KCu3O2 [P-3m1] by r2SCAN meta-GGA => calculated energy band gap 1.57 eV